PdNiSi2 (space group Pmn21), (010) surface, 10.7 Å film
functional: vdW-DF2
DOS near EF (about ±0.2 eV): 0.340 states/eV per atom

PdCo3Ni3AgIn4 (space group Pm)
functional: SevenNet-0 (machine-learned potential)
remark: doubtful: the cell and its end members may not have kept one structure
alloy formation enthalpy from the Pmm2 parent compounds PdNi₆AgIn₄ and PdCo₆AgIn₄: 18.61 meV/atom

CdHgTe₂ (space group P3m1), (112̄0) surface plane, 11.5 Å slab
functional: LDA
EA: 4.55 eV

L12-ordered Cu₃Ag
functional: PET-MAD-S 1.6 (machine-learned potential)
ΘD (elastic): 308.9 K

Pt, (001) surface slab, ~10 Å thick, outermost Pt replaced by Ni
functional: PBE
DOS near EF (about ±0.2 eV): 1.504 states/eV per atom
DOS spin polarization near EF: -52.88 %
largest local magnetic moment (spin contribution): 0.910 μB

HfSF₂ (space group P4/mmm), neutral F vacancy (V(F)), 32-atom supercell
functional: r2SCAN
computed largest gap near EF: 0.999 eV
computed energy gap between occupied and unoccupied states: 0.999 eV

Pd₄Se (space group P4̄2₁c), (0 0 1) surface plane, 8.5 Å slab
functional: PBEsol
work function Φ: 4.85 eV

GeSi2N4 (space group P21/m), (010) surface, 4.4 Å film
functional: HSE06
EA: 4.91 eV